Simulation summary

With B3LYP-D3(BJ) saddle energies with OrbMol vibrations in transition-state theory, we obtain for the B(CH3)Cl2 precursor at a process temperature of 100 °C a log (base 10) of the selectivity factor for oxide of -5.30.

Calculations on BMe(CF3)Cl at 200 °C with B3LYP-D3(BJ) energies with OrbMol vibrations in transition-state theory yield a log (base 10) of the selectivity factor for oxide of -3.71.

With B3LYP-D3(BJ) saddle energies with OrbMol vibrations in transition-state theory, we obtain for GeMe2(OMe)2, 430 °C a log (base 10) of the selectivity factor for oxide of 1.91.

With B3LYP-D3(BJ) saddle energies with OrbMol vibrations in transition-state theory, we obtain for SnMe(NMe2)2(N1CCC1), 200 °C a log (base 10) of the selectivity factor for oxide of 8.27.